Computed values

crystal & symmetry & theory & result \\
\hline
Na$_{3}$PaS$_{4}$ & P2/c, #13 & r²SCAN shifted to the HSE06 gap & n(0) 2.22; high-frequency dielectric constant 4.92; refractive index at a wavelength of 589 nm 2.37; birefringence in the long-wavelength limit 0.120; birefringence (λ = 589 nm) 0.162; Abbe number V$_{d}$ 9.2 \\
Tl2PuGeSe4 & P2/m & r²SCAN+rVV10 & DOS effective mass m$_{d}$* of the conduction band 9.1 mₑ; N$_{C}$ (300 K) 6.9e+20 cm⁻³; energy offset of the next same-spin conduction band 0.01 eV; hole effective mass m$_{h}$* 0.58 mₑ; m$_{h}$* (DOS) 0.95 mₑ; N$_{V}$ (300 K) 2.3e+19 cm⁻³ \\
K$_{6}$Cd$_{2}$O$_{5}$ & Cm, #8 & hybrid DFT (HSE06) & theoretical smallest direct gap 2.47 eV; theoretical E$_{g}$ (with SOC) 2.44 eV \\
CaY$_{2}$Co & C2/m, #12 & DFT (r2SCAN) & volume per atom 29 Å3/atom \\